Calculated properties

formula	symmetry	method	theoretical direct gap E_g^dir [eV]
Sr₄Sb₂O₉	P2₁/c	HSE06	3.83